DFT results

DFT-r2SCAN run on Sr4Au2O (I4/mmm, no. 139) finished: formation enthalpy = -1.27 eV atom⁻¹
r²SCAN+U run on Li2MnF4 (P4322) finished: formation enthalpy = -3.05 eV atom⁻¹
DFT-r2SCAN run on SrCo2GeN (Cmcm) finished: formation enthalpy = -0.41 eV atom⁻¹
DFT-r2SCAN run on alpha-Na2S2 finished: formation enthalpy = -1.00 eV atom⁻¹ [experimental value: formation enthalpy -94.9 kcal/mol (298 K)]
r²SCAN+U run on BaCr4Sb2O12 (I4/m, no. 87) finished: formation enthalpy = -2.30 eV atom⁻¹
DFT-r2SCAN run on Co2ZrSi (Cmcm, no. 63) finished: formation enthalpy = -0.56 eV atom⁻¹
r²SCAN+U+rVV10 run on Cs2CuHgBr6 (I4/mmm, no. 139) finished: formation enthalpy = -1.16 eV atom⁻¹
DFT-r2SCAN run on Y8Zn2S (C2/m, no. 12) finished: formation enthalpy = -0.52 eV atom⁻¹
r²SCAN+rVV10 run on SrLa6Te8 (Fm-3m, no. 225) finished: formation enthalpy = -1.87 eV atom⁻¹
r²SCAN+rVV10 run on RbLi2TeCl (I4mm, no. 107) finished: formation enthalpy = -1.55 eV atom⁻¹
DFT-r2SCAN run on Mg8PtBi2 (C2/m, no. 12) finished: formation enthalpy = -0.28 eV atom⁻¹
DFT-r2SCAN run on La2Rh4CuP3 (P-4m2, no. 115) finished: formation enthalpy = -1.08 eV atom⁻¹